Formula & Symmetry & Case & experiment & Functional & Remark & Result \\
\hline
NaCl(110)/RbAgO(100) stack, coincidence cell 2 & - & - & - & r2SCAN+rVV10 with HSE06 band edges & - & valence band offset of the film with respect to the substrate -2.36 eV; conduction band offset of the film with respect to the substrate 1.44 eV \\
SrTiO3(110)/GaAs(110) stack & - & - & the interface of GaAs with SrTiO3: valence band offset 2.5 eV (GaAs's edge is the higher, film, oxide grown by MBE, XPS); the interface of SrTiO3 with GaAs: conduction band offset 0.6 eV (in size, (001) face, SrTiO3 on GaAs(001), photoemission) & r2SCAN+rVV10 with HSE06 band edges & - & valence band offset of the film with respect to the substrate -3.25 eV; conduction band offset of the film with respect to the substrate -1.22 eV \\
interface of In0.3125Al0.1875Ga0.5N with AlN (substrate: GaN(0001)) & - & - & - & HSE06 + SOC & this method failed a lab check: barrier for holes & valence band offset of the first layer with respect to the second layer 0.748 eV \\
FN3Ta2 & C2/m & - & - & r2SCAN & - & shear modulus of elasticity 57 GPa; Young's modulus (Y) 148 GPa \\
Ti2O(01-11)/hexagonal GaN(10-10) Schottky contact & - & - & - & r2SCAN+rVV10 with HSE06 band edges & this method failed a lab check: a barrier's change between two metals on one substrate & electron Schottky barrier 0.583 eV; hole Schottky barrier 2.62 eV \\
C2TaTi & R-3m & partner: Al(001) & - & a learned potential, on a structure that it relaxed and DFT didn't & - & work of adhesion to Al(001) from a machine-learning potential (structure relaxed with the potential, not with DFT) 1.98 J/m² \\
interface of In0.25Al0.75As0.3125Sb0.6875 with In0.3125Al0.6875As0.375Sb0.625 (substrate: InP(001)) & - & - & - & HSE06 + SOC & - & conduction band offset of the second layer with respect to the first layer 0.0293 eV; theoretical band gap of the first layer 1.18 eV; theoretical band gap of the second layer 1.17 eV \\
Ge/GaAs0.5Sb0.5 on In0.1875Al0.125Ga0.6875As(110) & - & - & - & HSE06 + SOC & this method failed a lab check: barrier for electrons & conduction band offset of the second layer with respect to the first layer 0.320 eV \\
P63/mmc Tm(10-11) on Fm-3m Cs2GeF6(110), fit 2 & - & - & - & r2SCAN+rVV10 & - & minimum atom–atom distance between film and substrate 2.15 Å; interface dipole barrier 1.44 eV \\
KI(100)/GaBO3(10-14) stack & - & - & - & r2SCAN+rVV10 with HSE06 band edges & - & valence band offset of the film with respect to the substrate 3.13 eV; conduction band offset of the film with respect to the substrate 1.54 eV \\
ScPt3(100) grown on monoclinic HfO2(111) & - & - & - & r2SCAN+rVV10 & - & minimum atom–atom distance between film and substrate 2.00 Å; interface dipole barrier 0.214 eV \\
B4MgMoNb2 & P3m1 & - & - & r2SCAN & - & ΔHf -0.5 eV atom⁻¹ \\
IrO2(100) grown on AlN(11-20), coincidence cell 2 & - & - & - & r2SCAN+rVV10 & this method failed a lab check: work of separation & ideal work of separation 2.45 J/m² \\
P63mc MoN(11-20) on I4/mcm TiSb2(110) & - & - & - & r2SCAN+rVV10 & - & ideal work of separation 3.07 J/m²; minimum atom–atom distance between film and substrate 1.90 Å; work function of the film minus that of the substrate -0.581 eV \\
Fm-3m CaS(100) on Fm-3m MgSe(100), fit 2 & - & - & - & r2SCAN+rVV10 with HSE06 band edges & - & valence band offset of the film with respect to the substrate -0.540 eV; conduction band offset of the film with respect to the substrate 0.319 eV \\
NiS(11-20) grown on MgTe(11-20) & - & - & - & r2SCAN+rVV10 & - & minimum atom–atom distance between film and substrate 2.44 Å \\